RPBE run on regular Sn-O bond near the interface of amorphous SiO2 on rutile SnO2(101), 0.8 Å into the rutile SnO2 from interface 1, total charge 0, reaction: Sn-O + H2 → Sn-H + H-O (remark: one path at one site in one model; the bonds that change differ from those named; not checked against measurements) finished: energy change from the isolated neutral site and gaseous H2 to the initial state = 2.24 eV, saddle-point energy relative to the neutral site and H2 at infinite separation = 2.76 eV, energy of the reaction-path end point relative to the neutral site and H2 at infinite separation = 1.18 eV
r2SCAN+rVV10 run on clean Ge0.875Sn0.125(001)-(2×1), coherently strained to the Ge lattice constant (−1.9%), reaction SiH3CH3(g) → SiH2CH3* + H* (dissociative adsorption) at the two atoms of one dimer (bare Ge and bare Ge), lateral cell area of 2.56 nm² (remark: this method missed its lab check on barriers; a lower path may exist; one random arrangement of the alloy) finished: forward reaction barrier from the adsorbed state = 0.72 eV, apparent barrier referenced to separated reactants = 0.21 eV, reverse barrier = 1.64 eV, max(Ej − Ei) over all states i and later states j of the reaction path = 0.72 eV
r2SCAN+rVV10 run on F-terminated m-HfO2(-111) (18.3 F nm⁻²), ligand transfer F* + SiF2Cl2 → Cl* + SiF3Cl, which hands Cl to a top Hf atom (originally bonded to 5 F and 3 O), A = 1.31 nm² per surface cell (remark: the starting site has a lower form; the surface is metastable, as it has a lower form) finished: interatomic Cl-Hf distance in the activated complex (bond made by the reaction) = 2.73 Å, interatomic Si-F distance in the activated complex (bond made by the reaction) = 1.79 Å, Si-Cl separation at the saddle point (bond broken in the reaction) = 2.29 Å, F-Hf separation at the saddle point (bond broken in the reaction) = 2.12 Å, lower bound on the magnitude of the transition-state imaginary frequency = 77 cm-1
DD-PBE0 on HSE06 geometries run on zinc-blende GaP (F-43m), O on P's site next to S on P's site, charge +1, spin 1/2, about Cs symmetry, nucleus: Ga with 2 P at 2.37 Å and 1 S at 2.46 Å, with the most spin (remark: this charge is never the stable one; the isotropic part lacks core polarization) finished: ⁶⁹Ga isotropic hyperfine coupling = 2439 MHz, ⁶⁹Ga anisotropic hyperfine parameter b (A∥ = a + 2b) = 72.8 MHz
DFT (PBEsol) run on single tantalum atom adsorbed on the Si-terminated (10-12) facet of TaSi2 in the C40 structure, unreconstructed, termination with the lowest surface energy (remark: the same calculation in r2SCAN missed its lab check on pure metals' adatoms; its lowest form is Ta on Si's site plus Si adatom; a lower path may exist; uses lower magnetic states in which it wasn't relaxed; this ideal face wouldn't be stable in equilibrium) finished: E_saddle (⊥ [010], relative to the unreconstructed defect) = 2.22 eV
r2SCAN+rVV10 run on amorphous InGaZnO4 surface carrying 6.9 × 10¹⁴ OH/cm², band of the Ga-O stretch of O bonded to Ga, In and Zn (mixed with the Zn-O stretch of O bonded to two Ga and two Zn; one mode per cell) at the reacting site before the step O-H* + O-ZnEt* → (O)2Zn* + C2H6 (earlier: ZnEt2 binds at O-H and loses Et as C2H6), A_cell = 1.2 nm² (remark: one small patch, and a learned potential made the glass) finished: mean internuclear distance r of the bonds taking part in the stretch = 1.901 Å, Cartesian IFC between the bonded atoms in the bond direction = 9.9 eV/Å²
r2SCAN+rVV10//rev-vdW-DF2 run on SiH4* decomposition to SiH3* and H* on the (110) face of molybdenum carrying 2.3 acetylacetonate groups per square nanometer, 1.75 nm² cell, acac: acetylacetonate (remark: the same calculation in rev-vdW-DF2 missed its lab check on clean surfaces' barriers; an adsorbed state may be short-lived; it may split as it lands; the layer has a lower arrangement that the search missed; no saddle, as the path falls straight to the products) finished: energy of the highest point on the proposed path relative to the adsorbed reactant = 0.09 eV
r2SCAN+rVV10 run on layered hexagonal (held flat) GaN with Mg on 25% of the cation sites and W on 8.33% of the cation sites, stress-free, one quasi-random Ga32Mg12W4N48 cell finished: ECN of N = 3.8, average bond length of N = 1.985 Å
transition-state theory on r2SCAN+rVV10 run on a single W adatom on Al(111) with Ag in a quarter of its top layer (remark: not checked against measurements; a lower site may have been missed; the adatom is metastable, as it's lower once it enters or rearranges the surface; functionals disagree on its spin; the added element's arrangement is assumed; the prefactor is assumed, and may be tenfold off) finished: hopping rate per path in the easiest direction at 25 °C = 650000 s⁻¹, hopping rate per path in the easiest direction at 100 °C = 2.1e+07 s⁻¹, hopping rate per path in the easiest direction at 250 °C = 1.1e+09 s⁻¹, hopping rate per path in the easiest direction at 400 °C = 1.1e+10 s⁻¹
HSE06 hybrid DFT run on near-interface Zn_Al in an a-Al2O3/a-InGa3Zn2O8 stack, 2.0 Å deep in the a-Al2O3 layer measured from interface 2, bonded to 4 O (remark: one site in one model; shallow levels aren't counted) finished: preferred charge state for a Fermi level at the valence band top of amorphous InGa3Zn2O8 = 1 e, stable charge state at the CBM of amorphous InGa3Zn2O8 = -1 e
DD-r2SCAN run on 4H-SiC (P63mc), Be on Si's site next to Cl on C's site, on the hexagonal site of C and the quasi-cubic site of Si, net spin 1 μB at charge 0 and 0 μB at charge -1 (remark: depends on the cell's size; such values missed their lab check) finished: PL FWHM (0 K, hole capture, initial charge -1) = 0.50 eV
r2SCAN meta-GGA run on AlN(10-10) with every top-layer Al capped by one OH group and every top-layer N capped by one H, recoil ejection of N from the surface, N sitting 3.08 Å below the top atom, 4-fold coordinated to substrate Al, kicked straight out along the normal, lateral cell area 0.93 nm², 0 K finished: mean length of its N–Al bonds with the surface prior to the kick = 1.88 Å, initial Bader charge of the N recoil atom = -2.39 e, avg. Bader charge (bonded Al neighbors, pre-kick) = 2.41 e
r2SCAN meta-GGA run on Mo5Si3 (I4/mcm), N(i)-V(Mo) pair, vacancy on the 16k Mo site, in a hole beside the vacant site (remark: not checked against measurements) finished: defect formation energy relative to the lowest-energy N site at the Mo-rich limit where a native defect becomes spontaneous = 1.75 eV, defect formation energy relative to the lowest-energy N site at the Si-rich limit where a native defect becomes spontaneous = 0.59 eV, E_f − E_f,min for N sites at mid-range chemical potentials = 0.91 eV
HSE06 at r2SCAN's lattice run on wurtzite GaN, Mn(Ga)-Be(i) pair, charge +1, Cs symmetry, local vibrational mode: the 3rd highest of 7, mostly of atoms other than the defect's Be, in a phonon gap (remark: its lab check passed, but had no case like this) finished: harmonic frequency ω = 517 cm-1
HSE06 hybrid DFT run on monoclinic P21/c ZrO2 co-doped with La (3.12%) and V (3.12%) on the cation sublattice, σ = 0, single SQS configuration, Zr30LaVO64 (remark: not checked against measurements) finished: shortest pseudocubic lattice parameter = 5.164 Å, median of the three pseudocubic lattice parameters = 5.182 Å, largest of the three pseudocubic cell lengths = 5.370 Å
r2SCAN+rVV10 run on a (111) superlattice of perovskite BaTiO3 and CaTiO3, 2 and 2 cation planes in turn, stress-free (remark: not checked against measurements) finished: energy measured from the phase-separated perovskites 0.5 BaTiO3 + 0.5 CaTiO3 = 177.9 meV per formula unit
PBEsol ΔSCF on r2SCAN+rVV10 geometries run on hydroxylated α-cristobalite SiO2(101) (single silanols, 4.9 OH/nm²), C atom (in C12H21O5Ti; bonded to 3 H and C; C-C 1.49 Å) of the adsorbed product of the step O-Ti(C5Me5)(OMe)2* + O3 → O-Ti(OMe)2(C5Me5O3)* (earlier: Ti(C5Me5)(OMe)3 binds at O-H and loses OMe as MeOH), adsorbed at an areal density of 0.61/nm² (remark: not checked against measurements; the product may have lower forms) finished: core-level C 1s binding-energy shift (relative to C bonded to 3 H and C in gaseous Ti(C5Me5)(OMe)3) = 0.69 eV
PBE0-D3(BJ)//ωB97X-D3(BJ) run on reactant complex of the gas-phase abstraction Ru(CH2CHCHCH2)(PhEt) + Br → Ru(cyclo[C(CH2CH2)CHCHCHCHCH])(CH2CHCHCH2) + HBr, doublet; PhEt: ethylbenzene (remark: not checked against measurements) finished: H − H(separated reactants) at 298 K = -125.8 kJ/mol
r2SCAN+rVV10 with HSE06 band edges run on ordered Mg0.5Zn0.5Se (P-4m2), F(i), ordered alloy, chemical potentials referenced to the elemental phases (remark: a lower state may be missing; not checked against measurements) finished: formation energy with the Fermi level at midgap = -3.19 eV, ground-state defect charge for EF − EV = Eg/2 = -1 e
HSE06 (partly with r2SCAN force constants) + T-matrix run on bixbyite In2O3 (Ia-3), interstitial P, charge +5 (remark: not checked against measurements; the defect's scattering is probably a little low; a charged defect's resonance can depend on the cell's size; rough, as an atom is too loosely held to be harmonic) finished: lowest-lying phonon scattering resonance frequency, phase-shift derived, sharp or broad = 1.3 THz
binary-encounter-Bethe (BEB) theory on G0W0 levels//ωB97X-D3(BJ) run on gaseous RhCl2(OH), name: dichloro(hydroxo)rhodium (remark: not checked against measurements; a ground state's spin is unsure) finished: electron-impact ionisation rate coefficient for Maxwellian electrons at kT = 2 eV = 3.4e-16 m³/s, electron-impact ionisation rate coefficient for Maxwellian electrons at kT = 3 eV = 2.9e-15 m³/s, electron-impact ionisation rate coefficient for Maxwellian electrons at kT = 5 eV = 2e-14 m³/s, electron-impact ionisation rate coefficient for Maxwellian electrons at kT = 10 eV = 1e-13 m³/s
HSE06 hybrid DFT run on Ge on Hf's site near the interface of amorphous HfO2 on amorphous SiO2, 0.1 Å into the amorphous HfO2 from interface 2, at a site bonded to 7 O (remark: one site in one model; includes a wider rearrangement of the stack; not converged with the cell's size; this method missed its lab check; includes rebonding) finished: total mass-weighted displacement, 0/-2 = 24.0 amu^½ Å
HSE06 on r2SCAN geometries run on cubic In2O3 (space group Ia-3) in which Se replaces 2.08% of the O atoms (9.5×10²⁰ cm⁻³), neutral dopants on a regular lattice, r2SCAN cell of the dopant-free crystal, SOC off (remark: not checked against measurements) finished: impurity scattering potential for electrons (rms matrix element times cell volume) at q = 0.62 Å⁻¹ and 1.21 eV from the conduction band edge = 20 eV Å³
ωB97M-V//ωB97X-D3(BJ) run on the gas-phase protolysis Al(CH3)3 + CH3CH2OH → Al(CH3CH2O)(CH3)2 + CH4 (remark: this method missed its lab check on activation energies) finished: activation enthalpy ΔH‡ at 298 K for the singlet pathway from isolated reactants = -23.2 kJ/mol